First-principles data

According to r²SCAN, orthorhombic Ca₂BiO₂(AsO₄) [Cmc2₁] has a flatness of the equilibrium shape of 1.15 and a mean surface energy of the equilibrium shape of 0.74 J/m².

According to r²SCAN, the (112̄0) face of rhombohedral Mg₂PdAl₃ [R3̄m] has a surface energy of 0.96 J/m2.

According to r2SCAN+rVV10, double perovskite Cs₂NaScBr₆ has a formation energy of -2.04 eV/atom.

At the r2SCANh level, monoclinic ordered Sn₀.₅Ge₀.₅O₂ [P2₁/c] shows a volume of 10.5 Å³/atom.

According to r²SCAN, the (010) face of monoclinic MgBe₂Te₃ [Cc] has a surface energy of 0.40 J/m2.

At the r2SCANh level, trigonal Ga₃₅AlN₃₆ [P3m1] shows a magnetic moment of 0.00 μB/atom.

According to r²SCAN, the (001) face of scheelite-type lutetium orthovanadate [I4₁/a] has an adsorption energy of whole H2 in r2SCAN of -0.14 eV.

At the HSE06 level, tetragonal KNaNdTaO₅ [P4/nmm] (remark: 4f levels left out) shows a calculated least direct gap of 4.99 eV and a calculated band gap with spin-orbit coupling of 4.99 eV.

According to r²SCAN, Sb in dilute solid solution in monoclinic ScHf₆N [C2/c] has a heat of solution of Sb on Sc's site of -1.02 eV, a heat of solution of Sb on Sc's site at saturation of 1.56 eV and a change of volume by one atom of Sb on Sc's site of -4.7 Å³.

According to r²SCAN, the neutral point defect V_Ga in rhombohedral lanthanum gallate has a change of the net moment by a vacancy of 1 μB.

At the r2SCAN+U level, the (11-26) surface of MgCrTi(PO4)3 [R3c] (remark: perhaps lowered by a distortion) shows a surface energy of 0.97 J/m2.

At the HSE06 level, rhombohedral NaGaO₂ (sodium gallate) [R3̄m] shows a formation energy of -1.89 eV/atom.

According to r²SCAN, Tm2V2O7 [Fd-3m] has a density of 7.56 g/cm³, an energy above competing phases of 43 meV/atom and a states at Fermi level of 0.06 per eV per atom.

At the the study of a defect (r2SCAN+rVV10, against HSE06's band edges) level, the point defect Pᵢ in trigonal InSiTe₃ [P3̄1m] shows a defect's formation energy in mid-gap, under the growth that favours it of 1.49 eV and an interstitial's formation energy in mid-gap, from its element of 1.44 eV.

At the r2SCAN+rVV10 level, trigonal KLa₂Se₃ [P3̄m1] shows a magnetic moment of 0.00 μB/atom.

At the the study of doping limits (r2SCAN, against HSE06's band edges) level, Sn5O2(PO4)2 [P-1] shows a n-type doping limit below the conduction-band bottom of 0.76 eV.

At the band alignment (HSE06, as a correction to r2SCAN+rVV10) level, the (010) surface of ZnBeSi2N4 [Pc] (against: TiO2) (remark: about 0.4 eV less on a face of like energy) shows a barrier for holes from rutile TiO2 by HSE06 of -1.00 eV and a limiting barrier from rutile TiO2 by HSE06 of -1.00 eV.

At the r²SCAN level, the (011̄8) face of rhombohedral CdNi₄O₈ [R3̄m] shows a surface energy of 0.86 J/m2.

At the a fit to the RPA's screening (on r2SCAN's bands) level, tetragonal Cd₄BeTe₅ [I4̄] shows an inverse range of the screening of 1.15 Å⁻¹.

At the r²SCAN level, the (111) surface of MoAlGe [F222] shows a surface energy of 1.89 J/m2.

At the r2SCAN+rVV10 level, the (100) face of orthorhombic RuB₄ (ruthenium tetraboride) [Pmmn] shows a surface energy of 2.47 J/m2.

At the r²SCAN level, orthorhombic K₂CuVTe₄ [Fddd] shows a shear modulus of 7 GPa and a Young's modulus of 19 GPa.

At the r2SCAN+rVV10 level, the (110) face of tetragonal ZrTi₂Ge [P4₂/n] shows a work function of 3.60 eV.

According to HSE06+D3, Bi2In4S9 [P21/m] has a calculated least direct gap of 2.62 eV, a calculated band gap with spin-orbit coupling of 2.24 eV, a density of 5.76 g/cm³ and an energy above competing phases of 0 meV/atom.